Task: estimate the r2SCAN result for BaCaZr2O6 [Imm2].
Answer: theoretical band gap 4.3 eV

Q: What does HSE06 give for SbAs<sub>2</sub>P [P4mm]?
A: The theoretical band gap is 0.0 eV.

Q: What does HSE06 give for C<sub>12</sub>H<sub>22</sub>N<sub>2</sub>O<sub>3</sub>S [Pc]?
A: The theoretical band gap is 4.6 eV.

Q: What does HSE06 give for ZnFeO(BO<sub>3</sub>) [Pmc2<sub>1</sub>]?
A: The theoretical band gap is 3.1 eV.

Q: What does r2SCAN give for PuHfH<sub>4</sub> [P4/mmm]?
A: The theoretical band gap is 0.0 eV.

Q: What does HSE06 give for Co<sub>3</sub>CrSe<sub>4</sub> [P-43m]?
A: The theoretical band gap is 0.8 eV.

Task: estimate the HSE06 result for Sr2Sn2N [P21/m].
Answer: theoretical band gap 0.0 eV

Q: What does r2SCAN give for Zr<sub>2</sub>Fe<sub>3</sub>Ni<sub>4</sub> [C2/m]?
A: The theoretical band gap is 0.0 eV.

Task: estimate the HSE06 result for Li<sub>3</sub>CoMnO<sub>5</sub> [C2/m].
Answer: theoretical band gap 3.7 eV

Q: What does HSE06 give for ordered Sr<sub>0.5</sub>Ca<sub>1.5</sub>Sn [Pmc2<sub>1</sub>]?
A: The theoretical band gap is 0.6 eV.

Q: What does r2SCAN+U give for K<sub>4</sub>NaNi<sub>3</sub>F<sub>12</sub> [Im-3m]?
A: The theoretical band gap is 0.0 eV.

Task: estimate the HSE06 result for CaPu<sub>4</sub>O<sub>12</sub> [C2/m].
Answer: theoretical band gap 2.1 eV

Task: estimate the HSE06 result for Cd(BrO<sub>3</sub>)<sub>2</sub>·2H<sub>2</sub>O [P2<sub>1</sub>2<sub>1</sub>2<sub>1</sub>].
Answer: theoretical band gap 5.9 eV

Task: estimate the HSE06 result for SbTe [P-3m1].
Answer: theoretical band gap 0.0 eV

Task: estimate the r2SCAN result for RbBeAsO<sub>4</sub> [Pna2<sub>1</sub>].
Answer: theoretical band gap 4.8 eV

Q: What does HSE06 give for MgIrTlH6 [P312]?
A: The theoretical band gap is 2.4 eV.

Task: estimate the HSE06 result for RbIn<sub>2</sub>NpI<sub>6</sub> [R3].
Answer: theoretical band gap 2.8 eV

Q: What does r2SCAN give for Hf<sub>3</sub>NiGe<sub>3</sub> [C2/m]?
A: The theoretical band gap is 0.0 eV.

Task: estimate the HSE06 result for α-Li<sub>2</sub>MnSnS<sub>4</sub>.
Answer: theoretical band gap 3.2 eV

Task: estimate the HSE06 result for MgCrO<sub>3</sub> [Pnma].
Answer: theoretical band gap 1.7 eV

Q: What does r2SCAN give for SrAgIn<sub>6</sub> [P4/mmm]?
A: The theoretical band gap is 0.0 eV.

Task: estimate the HSE06 result for Yb2Ru2O7 [Fd-3m].
Answer: theoretical band gap 1.5 eV

Q: What does HSE06 give for K<sub>3</sub>AuSn<sub>4</sub> [Pmmn]?
A: The theoretical band gap is 0.8 eV.

Q: What does r2SCAN give for Cu(BF<sub>4</sub>)F [P4/n]?
A: The theoretical band gap is 1.3 eV.

Q: What does GW (G0W0 from r2SCAN) give for yttrium scandate [P6<sub>3</sub>/mmc]?
A: The theoretical band gap is 5.8 eV.
In the lab, YScO3 (phase not stated) shows a band gap of 5.8 eV (film, co-sputtered on Ge).

Q: What does HSE06 give for Cs<sub>2</sub>TlAlH<sub>6</sub> [Fm-3m]?
A: The theoretical band gap is 1.8 eV.

Q: What does HSE06 give for La4SnBi2Se [P2/m]?
A: The theoretical band gap is 0.0 eV.

Task: estimate the r2SCAN result for Zr8Ge2C3N3 [P-3m1].
Answer: theoretical band gap 0.0 eV

Q: What does HSE06 give for Li<sub>2</sub>PbTeO<sub>6</sub> [R3]?
A: The theoretical band gap is 2.5 eV.

Task: estimate the HSE06 result for Tl3PuSb2Se6 [C2/m].
Answer: theoretical band gap 1.2 eV

Q: What does HSE06 give for K<sub>2</sub>Tl<sub>2</sub>Te<sub>2</sub>Se [C2/m]?
A: The theoretical band gap is 0.0 eV.

Task: estimate the HSE06 result for CaSn4Te5 [I4/mmm].
Answer: theoretical band gap 0.5 eV